At the PET-MAD-S 1.6 (machine-learned potential) level, LaZrAgN in Cmcm (remark: without LO-TO splitting) shows a highest optical phonon frequency at Γ of 406 1/cm.

According to DFT (PBEsol), MnPt4Zn in P4/mmm (remark: not the ground state; without LO-TO splitting) has a highest optical phonon frequency at Γ of 258 1/cm.

According to PET-OMAD-S (machine-learned potential), Sc3RuIr2Al3 in P-62m (remark: without LO-TO splitting) has a highest optical phonon frequency at Γ of 352 1/cm.

According to MACE-MPA-0 (machine-learned potential), Zr2PtPd in P21/m (remark: without LO-TO splitting) has a highest optical phonon frequency at Γ of 175 1/cm.

According to MACE-MPA-0 (machine-learned potential), BaAg2SiS3Se in P1 (remark: without LO-TO splitting) has a highest optical phonon frequency at Γ of 465 1/cm.

At the PET-OMat-S (machine-learned potential) level, HFeOSe in Pm (remark: doubtful: it relaxed to a cell whose proportions differ from the given one's by over 8%; without LO-TO splitting) shows a highest optical phonon frequency at Γ of 3595 1/cm.

At the PET-OMat-S (machine-learned potential) level, Pt5Ti2Al7 in Cmmm (remark: without LO-TO splitting) shows a highest optical phonon frequency at Γ of 361 1/cm.

At the SevenNet-0 (machine-learned potential) level, GdNiSi in I41md (remark: without LO-TO splitting) shows a highest optical phonon frequency at Γ of 330 1/cm.

At the DFT (PBEsol) level, PuRu in Pm-3m (remark: doubtful; without LO-TO splitting) shows a highest optical phonon frequency at Γ of 123 1/cm.

At the MACE-MPA-0+D3(BJ) (machine-learned potential) level, Mg4Nb2S9 in P63/m (remark: without LO-TO splitting) shows a highest optical phonon frequency at Γ of 431 1/cm.

According to MACE-MPA-0 (machine-learned potential), AuSbO2 in P63/mmc (remark: without LO-TO splitting) has a highest optical phonon frequency at Γ of 486 1/cm.

According to DFT (PBEsol), CdAt2 in I-42d (remark: without LO-TO splitting) has a highest optical phonon frequency at Γ of 131 1/cm.

At the r2SCAN meta-GGA level, AlPb2TaO6 in Fm-3m (remark: without LO-TO splitting) shows a highest optical phonon frequency at Γ of 833 1/cm.

According to PET-OMat-S (machine-learned potential), ScTiCu in P4/nmm (remark: without LO-TO splitting) has a highest optical phonon frequency at Γ of 292 1/cm.

According to DFT (PBEsol), FeRh4Zn2Sn in P4/mmm (remark: without LO-TO splitting) has a highest optical phonon frequency at Γ of 251 1/cm.

According to DFT (PBEsol), Co2PdSi2 in P4/mbm (remark: without LO-TO splitting) has a highest optical phonon frequency at Γ of 429 1/cm.